Crystal & Symmetry & System & Method & Remark & Result \\
\hline
H-covered Ge(111) with one adatom bound to each topmost Ge & - & etch step (*Ge)SiH3 + HF(g) + H2O(g) → *GeH + H2O(g) + SiH3F(g) (HF breaking the last Si-Ge back bond, with H2O as the proton's relay), 1.25 nm² surface cell & r²SCAN+rVV10 & - & equilibrium length of the product's new Ge-H bond 1.54 Å \\
the aqueous cleavage of the Ge-O bond of GeF3-OSi(OH)3 (a cluster model of a silicate of Ge) by H3PO4 & - & 3 further explicit waters, etchant at 1 mol/L, associative path & r²SCAN-D4/SMD//B3LYP-D4 & this method missed its lab check & ΔG of adduct intermediate IM4 with respect to the separate reactants at 25 °C -45.8 kJ/mol; Gibbs free energy at 25 °C of adduct intermediate Int5 referenced to the infinitely separated reactants -45.9 kJ/mol; relative free energy of TS6 (Ge-O scission, 25 °C, isolated reactants = 0) -12.4 kJ/mol; free energy of the product complex with respect to the isolated reactants at 25 °C -29.0 kJ/mol \\
a Zn vacancy with added H near the interface of amorphous Al2O3 on ZnO(11-20) & - & 2.3 Å into the ZnO from interface 1 & HISS & one site in one model; shallow levels aren't counted; the defect moves or rebonds away from this site & stable charge state at the VBM of ZnO 3 e; stable charge state for the Fermi level at the ZnO conduction band minimum -1 e \\
diamond(111):H at full coverage (one H per topmost C atom) & - & ordered monolayer of the alkene C12H7F17 (C-H* + R-CH=CH2 → C-CH2CH2R*, R = 1H,1H,2H,2H-perfluorodecyl), Γ = 2.61 molecules nm⁻², 1/cell & optB88-vdW on rev-vdW-DF2 geometries & not checked against measurements & ΔE_rxn per molecule (vs uncoated surface + gas, negative if favourable) -1.27 eV \\
θ-Al2O3 & - & Be_i defect, most stable configuration on the diffusion path & HSE06 & a rival form or path lies close; not checked against measurements & relaxation volume (charge state +2, electron reservoir at the VBM) 5.5 Å^3; Ω_rel for q = +2 with E_F at the conduction-band minimum 20.1 Å^3 \\
ScAl7N8 & Cm & Ba_Al defect, chemically ordered alloy, 2a site, 4 N neighbors, mean bond length 1.91 Å & r²SCAN & - & shortest Ba–N bond length, q = 0 2.38 Å; off-centre displacement of the Ba atom at charge 0 0.18 Å; shortest Ba–N bond length, q = -1 2.44 Å; off-centre displacement of the Ba atom at charge -1 0.10 Å \\
pristine copper (111) substrate & - & C atom (bonded to 3 H and C; 2.8 Å above the adsorbate-free surface's top heavy atom) of intact adsorbed dicobalt hexacarbonyl tert-butylacetylene, surface coverage 0.67 nm⁻² & r²SCAN ΔSCF on r²SCAN+rVV10 geometries & its lab check passed, but had no case like this; partly dissociated, with a bond stretched by over 18% & C 1s BE (vs. E_F, one-point calibration to experiment) 283.91 eV \\
precursor complex for the gas-phase CuI + SiF2 → Cu(SiF2I) insertion & - & spin-zero state & r²SCAN-D4//ωB97X-D3(BJ) & not checked against measurements & enthalpy relative to the separated reactants at 298 K -171.2 kJ/mol \\